[r²SCAN] La2TlN (041) surface in Cmcm, No. 63: work function Φ = 3.17 eV
[r2SCAN+rVV10] Ta2Cr3Si (11-20) surface in P6_3/mmc, No. 194, spin-restricted: work function Φ = 4.04 eV
[r²SCAN] AcGaN (11-20) surface in R-3m, No. 166: work function Φ = 2.92 eV
[r²SCAN] Fe2Co3Ge (10-14) surface in P-3m1, No. 164: work function Φ = 4.79 eV
[r²SCAN] Na2AgP (0001) surface in P6_3/mmc, No. 194: work function Φ = 1.44 eV
[r²SCAN] ScZr2Bi (110) surface in I-4, No. 82: work function Φ = 3.35 eV
[r²SCAN] La3AgN (130) surface in Cmcm, No. 63: work function Φ = 2.56 eV
[r²SCAN] Pr2HoSi2 (111) surface in P4/mbm, No. 127: work function Φ = 3.62 eV
[r2SCAN+rVV10] LaPdBi2 (100) surface in P4/nmm, No. 129: work function Φ = 3.75 eV
[r²SCAN] Hf2Ta2Al3 (11-20) surface in P6/mmm, No. 191: work function Φ = 4.41 eV
[r²SCAN] Ac7Rh5 in Cmcm, (021) surface: work function Φ = 2.37 eV
[r²SCAN] MoNiP2 (10-12) surface in P6_3/mmc, No. 194, spin-restricted: work function Φ = 4.85 eV